{"formula": "Sc2IrCu", "sg": "No. 225", "xc": "HSEsol", "density of states within about 0.2 eV of the Fermi energy [states/eV per atom]": 0.408, "average Fermi velocity [10⁵ m/s]": 6.360}
{"formula": "Al4P3Sb", "sg": "No. 160", "xc": "HSE12s+SOC", "calculated band gap [eV]": 0.4}
{"formula": "FrRbAg2Te2", "sg": "P-3m1", "case": "at 4.5 GPa", "xc": "HSE06", "calculated band gap [eV]": 1.6}
{"formula": "BaSrICl3", "sg": "No. 160", "xc": "revTPSS", "volume [Å³/atom]": 36}
{"formula": "CsLi2Cl3", "sg": "No. 115", "xc": "r²SCAN", "volume [Å³/atom]": 25}
{"formula": "Y4AuZn", "sg": "No. 123", "xc": "HSE06", "bulk elastic modulus [GPa]": 56}
{"formula": "In3GaTe2Se2", "sg": "No. 160", "xc": "r²SCAN+D3(BJ)", "volume [Å³/atom]": 31}
{"formula": "FrK3F4", "sg": "No. 65", "xc": "r²SCAN", "lowest zone-center optical phonon frequency (negative if imaginary) [cm-1]": 51.37}
{"formula": "Au2As", "sg": "No. 225", "xc": "AM05", "calculated band gap [eV]": 0.0}
{"formula": "RhIn2", "sg": "Fm-3m", "xc": "PBEsol", "lowest zone-center optical phonon frequency (negative if imaginary) [cm-1]": 144.2, "dimensionless electron–phonon coupling λel-ph": 0.332, "electron mean free path at room temperature [nm]": 12.66}
{"formula": "WPd3Cu2", "sg": "P4/mmm", "xc": "PET-OMAD-S (machine-learned potential)", "elastic stiffness c44 [GPa]": 118.1, "Voigt-Reuss-Hill Poisson ratio ν_VRH": 0.323, "speed of sound (longitudinal, polycrystalline) [km/s]": 4.831, "polycrystalline transverse sound velocity [km/s]": 2.471, "θD from the mean sound velocity [K]": 345.0}
{"formula": "LaCoH6", "sg": "R-3m", "xc": "PBEsol", "remark": "without LO-TO splitting", "maximum zone-center phonon frequency (no LO-TO splitting) [cm-1]": 1925}
{"formula": "LaLu2In", "sg": "No. 123", "xc": "HSE06", "heat of formation [eV atom⁻¹]": -0.3}
{"formula": "BeHF", "sg": "No. 24", "case": "(100) in-plane biaxial strain of -3%, no out-of-plane cell relaxation", "xc": "PBEsol", "static dielectric constant": 4}
{"formula": "Ru2RhPt", "sg": "No. 10", "xc": "r²SCAN+rVV10", "average Fermi velocity [10⁵ m/s]": 4.678, "isotropically averaged Drude plasma energy [eV]": 8.399, "mean ρ0 × λ over crystal directions [10⁻¹⁶ Ω m²]": 4.203}
{"formula": "Na2TlNbO4", "sg": "No. 121", "case": "biaxial ε∥ = -3%, (001) plane", "xc": "PBEsol0", "calculated minimum direct band gap [eV]": 5.237}